Au8TaO4(AsO4)7 in C2 | r2SCAN meta-GGA | theoretical density: 6.16 g/cm³ | energy relative to the most stable decomposition products: 34 meV/atom | cohesive energy (E<sub>coh</sub>): 3.91 eV/atom
Zn<sub>2</sub>CuPt in #59 | r2SCAN meta-GGA | theoretical density: 12.04 g/cm³ | energy relative to the most stable decomposition products: -7 meV/atom | cohesive energy (E<sub>coh</sub>): 3.53 eV/atom | electronic DOS g(E<sub>F</sub>): 0.31 per eV per atom
Y4Co4Ga in C2/m | r2SCAN meta-GGA | theoretical density: 6.21 g/cm³ | energy relative to the most stable decomposition products: 56 meV/atom | cohesive energy (E<sub>coh</sub>): 4.47 eV/atom | electronic DOS g(E<sub>F</sub>): 0.60 per eV per atom
ZnLiNaO<sub>2</sub> in #12 | r2SCAN meta-GGA | theoretical density: 3.84 g/cm³ | energy relative to the most stable decomposition products: 30 meV/atom | cohesive energy (E<sub>coh</sub>): 3.65 eV/atom
PtNiLa<sub>3</sub> in #11 | r2SCAN meta-GGA | theoretical density: 8.25 g/cm³ | energy relative to the most stable decomposition products: 35 meV/atom | cohesive energy (E<sub>coh</sub>): 5.04 eV/atom | electronic DOS g(E<sub>F</sub>): 0.73 per eV per atom
Ga<sub>2</sub>Mn<sub>5</sub>Si in #12 | r2SCAN meta-GGA | theoretical density: 7.12 g/cm³ | energy relative to the most stable decomposition products: 81 meV/atom | cohesive energy (E<sub>coh</sub>): 3.49 eV/atom | electronic DOS g(E<sub>F</sub>): 0.41 per eV per atom
NiFe<sub>7</sub> in #229 | r2SCAN meta-GGA | theoretical density: 8.07 g/cm³ | energy relative to the most stable decomposition products: 2 meV/atom | cohesive energy (E<sub>coh</sub>): 4.71 eV/atom | electronic DOS g(E<sub>F</sub>): 0.29 per eV per atom
NiPdTe in Pnma | r2SCAN meta-GGA | theoretical density: 9.75 g/cm³ | energy relative to the most stable decomposition products: 28 meV/atom | cohesive energy (E<sub>coh</sub>): 3.91 eV/atom | electronic DOS g(E<sub>F</sub>): 0.48 per eV per atom
Ga<sub>2</sub>Zn<sub>3</sub>Se<sub>6</sub> in #146 | r2SCAN meta-GGA | theoretical density: 5.10 g/cm³ | energy relative to the most stable decomposition products: 23 meV/atom | cohesive energy (E<sub>coh</sub>): 3.07 eV/atom
GaLa<sub>2</sub>N<sub>3</sub> in #15 | r2SCAN+rVV10 | theoretical density: 6.99 g/cm³ | energy relative to the most stable decomposition products: -33 meV/atom | cohesive energy (E<sub>coh</sub>): 5.65 eV/atom; vs experimental value: GaLa2N3 (phase not stated): density = 6.97 g/cm³ (167 K, calculated from X-ray cell)
OsMgO<sub>4</sub> in #65 | r2SCAN meta-GGA | theoretical density: 7.12 g/cm³ | energy relative to the most stable decomposition products: 5 meV/atom | cohesive energy (E<sub>coh</sub>): 5.26 eV/atom
TiSc<sub>3</sub>O in #221 | r2SCAN+rVV10 | theoretical density: 3.71 g/cm³ | energy relative to the most stable decomposition products: 53 meV/atom | cohesive energy (E<sub>coh</sub>): 5.34 eV/atom | electronic DOS g(E<sub>F</sub>): 0.75 per eV per atom
ScGdS<sub>3</sub> in #62 | r2SCAN meta-GGA | theoretical density: 4.60 g/cm³ | energy relative to the most stable decomposition products: -3 meV/atom | cohesive energy (E<sub>coh</sub>): 5.67 eV/atom
Ga<sub>4</sub>GeSb<sub>2</sub>Te in #121 | r2SCAN+rVV10 | theoretical density: 5.49 g/cm³ | energy relative to the most stable decomposition products: 5 meV/atom | cohesive energy (E<sub>coh</sub>): 3.25 eV/atom
InCdAgSe<sub>3</sub> in #122 | r2SCAN+rVV10 | theoretical density: 5.68 g/cm³ | energy relative to the most stable decomposition products: 3 meV/atom | cohesive energy (E<sub>coh</sub>): 3.11 eV/atom
ordered PtSe<sub>0.5</sub>S<sub>0.5</sub> in #115 | r2SCAN meta-GGA | theoretical density: 10.34 g/cm³ | energy relative to the most stable decomposition products: 23 meV/atom | cohesive energy (E<sub>coh</sub>): 4.66 eV/atom
PrAgAsP in Pnma | r2SCAN+rVV10 | theoretical density: 6.94 g/cm³ | energy relative to the most stable decomposition products: 42 meV/atom | electronic DOS g(E<sub>F</sub>): 0.14 per eV per atom
ReK<sub>3</sub>N<sub>3</sub> in #14 | r2SCAN meta-GGA | theoretical density: 4.18 g/cm³ | energy relative to the most stable decomposition products: -38 meV/atom | cohesive energy (E<sub>coh</sub>): 3.96 eV/atom
Ga<sub>21</sub>Ni<sub>10</sub>Ho<sub>4</sub> in #12 | r2SCAN meta-GGA | theoretical density: 8.59 g/cm³ | energy relative to the most stable decomposition products: 6 meV/atom | electronic DOS g(E<sub>F</sub>): 0.28 per eV per atom
Ag<sub>8</sub>OsB<sub>8</sub>C<sub>31</sub>N<sub>32</sub> in #1 | r2SCAN meta-GGA | theoretical density: 2.22 g/cm³ | energy relative to the most stable decomposition products: 628 meV/atom | cohesive energy (E<sub>coh</sub>): 5.53 eV/atom
Cd2FeI6 in P-31m | r2SCAN+rVV10 | theoretical density: 5.56 g/cm³ | energy relative to the most stable decomposition products: 19 meV/atom | cohesive energy (E<sub>coh</sub>): 2.38 eV/atom
Zr<sub>2</sub>HfN<sub>2</sub> in #71 | r2SCAN meta-GGA | theoretical density: 8.96 g/cm³ | energy relative to the most stable decomposition products: 44 meV/atom | cohesive energy (E<sub>coh</sub>): 7.04 eV/atom | electronic DOS g(E<sub>F</sub>): 0.43 per eV per atom
Ge8Se7S in P-1 | r2SCAN+D4 | theoretical density: 5.12 g/cm³ | energy relative to the most stable decomposition products: 20 meV/atom
GaGeSe in R-3m | r2SCAN+rVV10 | theoretical density: 5.09 g/cm³ | energy relative to the most stable decomposition products: 8 meV/atom | cohesive energy (E<sub>coh</sub>): 3.71 eV/atom